Simulation summary

crystal, space group, theory, result
PbUSiO6·H2O, P21/c, r2SCAN + SOC, SOC-induced valence-band spin splitting 0.00 meV; linear-in-k valence-band spin-splitting parameter 0.00 eV Å; CB spin splitting 0.00 meV; conduction-band spin-splitting coefficient α 0.00 eV Å
Fe3Sn2, Pnma, r2SCAN meta-GGA, mean Fe Bader volume 13.0 Å3; mean Sn Bader volume 20.9 Å3
Y2Ni5Zn5, Pmmm, r2SCAN meta-GGA, first-neighbor distance r(Ni–Ni) 2.44 Å; minimum nickel–zinc bond distance d_min 2.46 Å; minimum yttrium–nickel bond distance d_min 2.89 Å
HfZr2Co, Pnma, r2SCAN meta-GGA, real part ε1 of the complex permittivity for 633 nm light -0.78; dielectric loss factor ε″ at 633 nm wavelength 24